Compound & Symmetry & Method & Result \\
\hline
Y3Zn4Si2 & No. 12 & r²SCAN & states at the Fermi level per eV per atom of its element (Y 4d) 0.81; states at the Fermi level per eV per atom of its element (Zn 3d) 0.012; states at the Fermi level per eV per atom of its element (Si 3p) 0.13 \\
GdZnInTe3 & No. 63 & r2SCAN+rVV10 & mean Bader basin volume (Gd) 18.5 Å³; mean Bader basin volume (Zn) 16.1 Å³; mean Bader basin volume (In) 29.3 Å³; mean Bader basin volume (Te) 41.1 Å³ \\